First-principles data

O12 Sr4 Ti1 Zr3(-112) surface (P-1, #2)
functional: r2SCAN
surface energy σ: 1.30 J m⁻²

Rh1 Si1 Ti1(012) surface (Pnma, #62)
functional: r2SCAN
surface energy σ: 2.32 J m⁻²

Ga4 La1 Y2(001) surface (Immm, #71)
functional: r2SCAN
surface energy σ: 0.87 J m⁻²

Fe4Ag (Fmmm), (001) surface
functional: r2SCAN
surface energy σ: 1.25 J m⁻²

B3 Ir7 Sn4(21-30) surface (P6₃/m, #176)
functional: r2SCAN
surface energy σ: 1.64 J m⁻²

Al3 Mn1(213) surface (I4/mmm, #139)
functional: r2SCAN
surface energy σ: 1.21 J m⁻²

L21 Ni₂ZrAl(331) surface, no spin
functional: r2SCAN
surface energy σ: 2.00 J m⁻²

Lu4Ni2PbGe4 (C2/m), (401) surface, no spin
functional: r2SCAN
remark: perhaps lowered by a distortion
surface energy σ: 1.15 J m⁻²